Calculated properties

bare (110)-oriented In0.5Ga0.5As surface, recoil ejection of In from the surface, kick 25° from the outward normal at a random open azimuth to the In atom, which has 3 In-As bonds to the surface and lies 0.71 Å below the highest atom, 1.46 nm² cell at 0 K, one trajectory after a recoil of 6.46 eV
functional: r2SCAN molecular dynamics
atomic-sphere magnetic moment of the In at t = 19.12 fs: 0.00 μ_B
atomic-sphere magnetic moment of the In at t = 37.14 fs: 0.00 μ_B
atomic-sphere magnetic moment of the In at t = 57.15 fs: 0.10 μ_B
atomic-sphere magnetic moment of the In at t = 82.14 fs: 0.03 μ_B
atomic-sphere magnetic moment of the In at t = 104.88 fs: 0.02 μ_B
atomic-sphere magnetic moment of the In at t = 129.34 fs: 0.01 μ_B